* NbMoS4 (P-6m2), V substituting for Nb, 1 in 4: r²SCAN+rVV10 density of states within about 0.4 eV of the Fermi level 0.224 states/eV per atom, spin polarisation near the Fermi level -8.41 %, net spin moment of the cell 2.155 μB, largest spin moment on one atom 1.291 μB
* TaWS2Se2 (P-6m2): r2SCAN (remark: doubtful) density of states within about 0.4 eV of the Fermi level 0.364 states/eV per atom
* ruthenia (P42/mnm), Sb_Ru, 1 in 8: PBEsol density of states within about 0.4 eV of the Fermi level 0.606 states/eV per atom
* Ta2NbC3 (C2/m), W_Nb, 1 in 5: rSCAN density of states within about 0.4 eV of the Fermi level 0.330 states/eV per atom
* TaWS3Te (P3m1): LDA (remark: doubtful) density of states within about 0.4 eV of the Fermi level 0.388 states/eV per atom
* double perovskite Ba2CoWO6: PBEsol (remark: doubtful) density of states within about 0.4 eV of the Fermi level 0.320 states/eV per atom, spin polarisation near the Fermi level -94.52 %
* Ca2InN (P21/m), S_N, 1 in 8: r2SCAN density of states within about 0.4 eV of the Fermi level 0.220 states/eV per atom
* RhCuAl4 (I422), Au substituting for Rh, 1 in 4: PBEsol density of states within about 0.4 eV of the Fermi level 0.390 states/eV per atom